Computed values

Formula & System & Functional & Remark & Electron affinity χ [eV] \\
\hline
HfSSe & ultrathin sheet, under an in-plane biaxial strain of -1% & DFT (LDA) & - & 5.4 \\
InS & ultrathin sheet, +3.2% in-plane uniaxial strain perpendicular to the shortest lattice vector & DFT (r2SCAN) & - & 4.6 \\
GeSb2Se2Te2 & ultrathin sheet & DFT (LDA) & doubtful & 5.4 \\
Hf3Se5Te & ultrathin sheet, under an in-plane biaxial strain of +2.4% & DFT (PBE) & - & 4.8 \\
HfSnS4 & ultrathin sheet & DFT (r2SCAN) & - & 6.2 \\
Hf3Se5S & ultrathin sheet, under an in-plane biaxial strain of +2.4% & HSE06@PBE & - & 4.5 \\
PtSe2 & sheet & DFT (PBE) & - & 4.4 \\
BiSbTe3 & ultrathin sheet, under an in-plane biaxial strain of -3% & PBEsol+D3 & doubtful & 3.8 \\
PbCl2 & ultrathin sheet & DFT (r2SCAN) & - & 4.1 \\
ordered SnSe0.5S1.5 & ultrathin sheet, under an in-plane biaxial strain of +1.5% & revPBE & - & 5.2 \\
TiPtS3Se & sheet & HSE03 & doubtful & 5.1 \\
TiSSe & ultrathin sheet & hybrid DFT (HSE06) & - & 5.4 \\
ordered InSe0.5S0.5 & ultrathin sheet & PW91 & doubtful & 4.8 \\
SnSSe & ultrathin sheet & DFT (r2SCAN) & doubtful & 5.8 \\
ordered SiAs0.5P0.5 & ultrathin sheet & revTPSS & doubtful & 3.9 \\
Sb2Te3 & ultrathin sheet, under an in-plane biaxial strain of -0.5% & hybrid DFT (HSE06) & - & 4.2 \\
HgGeS2 & ultrathin sheet, constrained to the HgGeSe2 lattice & DFT (PBE) & doubtful & 5.4 \\
ZnAl2Se4 & ultrathin sheet, constrained to the ZnAl2S4 lattice & SCAN & - & 3.3 \\
InSbS3 & ultrathin sheet, constrained to the BiSbS3 lattice & DFT (PBEsol) & - & 4.7 \\
WS2 & ultrathin sheet & HSE06@PBE & - & 3.4 \\
PbO & sheet, -1% biaxial strain in its plane & HSE06@PBE & - & 1.8 \\
ordered InTa0.5Nb0.5P2Br2 & ultrathin sheet & DFT (r2SCAN) & doubtful & 5.5 \\
InGaTe2 & sheet & PBE+D3 & doubtful & 4.1 \\
SnBiSbSe4 & sheet & DFT (PBE) & doubtful & 5.0 \\